Computed values

- Cs₂SiH₆ (space group Fm-3m, cubic), +1% uniaxial strain parallel to [001]: PET-OMAD-S (machine-learned potential) strain energy Es 0.091 meV/atom, uniaxial stress (tension positive) 0.187 GPa
- MgHg3S4 (space group R3m), +0.8% biaxial strain in the (0001) plane: BLYP+D3(BJ) strain energy Es 0.864 meV/atom, average of the two in-plane principal stresses (tension taken as positive) 0.665 GPa
- Al₂In₃Sb₃As₂ (space group Cm, monoclinic), +2% (001) biaxial strain: MACE-MPA-0 (machine-learned potential) strain energy Es 5.259 meV/atom, average of the two in-plane principal stresses (tension taken as positive) 1.364 GPa
- MnPt7 (space group I4/mmm), +1.5% uniaxial strain along [110], other dimensions held: PET-OMat-S (machine-learned potential) strain energy Es 3.289 meV/atom, uniaxial stress (tension positive) 4.451 GPa
- NaBiTi2O6 (space group R3), +1.2% biaxial strain in the (0001) plane: DFT-r2SCAN strain energy Es 3.200 meV/atom, average of the two in-plane principal stresses (tension taken as positive) 3.873 GPa
- gray As (space group R-3m), +1% uniaxial strain along [1-100]: vdW-DF3-opt2 strain energy Es 0.562 meV/atom, uniaxial stress (tension positive) 0.816 GPa
- Hg₄Cd₂S₃Se₃ (space group Cm, monoclinic), -2.4% (100) biaxial strain, out-of-plane dimension fixed: PET-MAD-S 1.6 (machine-learned potential) strain energy Es 11.21 meV/atom, average of the two in-plane principal stresses (tension taken as positive) -2.855 GPa
- Sr2Pt6Si (space group C2/m), +3% uniaxial strain along [100], other dimensions held: MACE-MPA-0 (machine-learned potential) strain energy Es 9.709 meV/atom, uniaxial stress (tension positive) 5.259 GPa
- Pd₉FeTi₂ (space group P4/mmm, tetragonal), shear strain of +1.5% between the [001] and [100] directions: EAM (force field) strain energy Es 0.656 meV/atom, shear stress 0.922 GPa
- Cu2GeSSe2 (space group Cmc21), +3.38% shear strain between [100] and [010]: PET-MAD-S 1.6 (machine-learned potential) strain energy Es 2.025 meV/atom, shear stress 0.946 GPa
- NiW₄ (space group I4/m, tetragonal), -3% (001) biaxial strain: MACE-MPA-0 (machine-learned potential) strain energy Es 18.63 meV/atom, average of the two in-plane principal stresses (tension taken as positive) -6.120 GPa
- Sc4BSb2 (space group I4/mmm), -3% biaxial strain in the (100) plane, other dimensions held: DFT-r2SCAN (remark: doubtful) strain energy Es 28.19 meV/atom
- InMg₂SbO₆ (space group R3, rhombohedral), +1% uniaxial strain parallel to [0001]: PET-OMAD-S (machine-learned potential) strain energy Es 0.658 meV/atom, uniaxial stress (tension positive) 1.869 GPa
- CsRb2CdF5 (space group Immm), -0.75% biaxial strain in the (100) plane: DFT-r2SCAN strain energy Es 0.853 meV/atom, average of the two in-plane principal stresses (tension taken as positive) -0.609 GPa
- InGaSSe (space group R3m), -1.6% biaxial strain in the (0001) plane: r²SCAN+D3(BJ) strain energy Es 4.643 meV/atom, average of the two in-plane principal stresses (tension taken as positive) -1.880 GPa
- α-copper indium diselenide, shear strain of +3.6% between the [001] and [100] directions: DFT-r2SCAN strain energy Es 3.304 meV/atom, shear stress 1.196 GPa
- alpha-tin monoxide, shear strain of +3.6% between the [001] and [110] directions: rVV10 strain energy Es 1.798 meV/atom, shear stress 0.866 GPa
- montroydite (HgO) (space group Pnma), -0.8% biaxial strain in the (010) plane: r²SCAN+D3(BJ) strain energy Es 0.982 meV/atom, average of the two in-plane principal stresses (tension taken as positive) -1.078 GPa
- CuPtBa₂ (space group R3m, rhombohedral), -2.25% (0001) biaxial strain, out-of-plane dimension fixed: PET-OMat-S (machine-learned potential) strain energy Es 9.020 meV/atom, average of the two in-plane principal stresses (tension taken as positive) -1.757 GPa
- Ni₂Pt₂CoFe₃ (space group Pmmm, orthorhombic), -1.5% uniaxial strain parallel to [100]: EAM (force field) strain energy Es 0.487 meV/atom, uniaxial stress (tension positive) -0.856 GPa
- Ni₉YLa₂ (space group R-3m, rhombohedral), shear strain of +2.25% between the [0001] and [1-100] directions: PET-OMat-S (machine-learned potential) strain energy Es 1.039 meV/atom, shear stress 0.993 GPa
- SiGe₃N₄O₂ (space group P1, triclinic), +4.5% (001) biaxial strain: DFT-r2SCAN (remark: doubtful: two programs disagree under PBEsol) strain energy Es 39.15 meV/atom
- InTi₂N (space group P6₃/mmc, hexagonal), +1.6% (10-10) biaxial strain, out-of-plane dimension fixed: PET-MAD-S 1.6 (machine-learned potential) strain energy Es 6.718 meV/atom, average of the two in-plane principal stresses (tension taken as positive) 4.570 GPa
- beta-acetonitrile (MeCN), +4.5% uniaxial strain parallel to [010]: r²SCAN+D3(BJ) strain energy Es 0.977 meV/atom, uniaxial stress (tension positive) 0.698 GPa